Simulation summary

| formula | space group | case | method | remark | specific surface energy [J/m²] |
|---|---|---|---|---|---|
| (010) BeZn2S2Se surface | #44 | 16.7 Å thick | DFT (r2SCAN) | - | 0.57 |
| (11-20) CaGa2Sb2 surface | #166 | 4.4 Å thick | PET-MAD-S 1.6 (machine-learned potential) | - | 0.61 |
| Ga3AlP2As2 | Cm | (010) surface, 7.9 Å film | PET-OMAD-S (machine-learned potential) | - | 0.76 |
| (010) Nb2AsP surface | #44 | 3.4 Å thick | DFT (PBE) | doubtful: it includes the strain energy of another functional's geometry | 1.78 |
| (11-20) BeGeAs2 surface | #160 | 7.6 Å thick | SevenNet-l3i5 (machine-learned potential) | - | 0.58 |
| (001) SrPtIn2 surface | #63 | 4.0 Å thick | DFT (PBEsol) | doubtful: it includes the strain energy of another functional's geometry | 1.11 |
| (11-20) In2NAs surface | #160 | 7.7 Å thick | DFT (r2SCAN) | doubtful: it includes the strain energy of another functional's geometry | 0.37 |
| (100) NbAsP surface | #12 | 4.0 Å thick | PET-OMat-S+D3(BJ) (machine-learned potential) | - | 1.71 |
| KAlF4 | I-4m2 | (100) surface, 7.3 Å film | DFT (PBE) | - | 0.15 |
| (010) MoAg surface | #11 | 10.2 Å thick | DFT (PBEsol) | - | 2.06 |
| (10-10) CuZn surface | #166 | 3.8 Å thick | WC | doubtful: it includes the strain energy of another functional's geometry | 1.75 |
| (100) Cd2ZnSSe2 surface | #119 | 10.5 Å thick | DFT (r2SCAN) | - | 0.41 |